| compound | case | theory | remark | core-level Hf 4f7/2 binding-energy shift (relative to the substrate's own line) [eV] | initial-state part of the Hf 4f7/2 shift (relative to the substrate's own line) [eV] | final-state (screening) part of the Hf 4f7/2 shift (relative to the substrate's own line) [eV] |
|---|---|---|---|---|---|---|
| aminated (001) surface of monoclinic HfO$_{2}$ with 3.8 bridging NH$_{2}$ and 3.8 bridging OH groups per nm² | surface Hf atom (bonded to 5 O and N, and to N of the adsorbate; 1.2 Å below the adsorbate-free surface's top heavy atom) beside intact adsorbed NH3, adsorbate coverage of 0.95 per nm² | r²SCAN ΔSCF on r²SCAN+rVV10 geometries | its lab check passed, but had no case like this; the surface is metastable, as it has a lower form; less sure for a transition metal in a compound | -0.18 | -0.34 | 0.16 |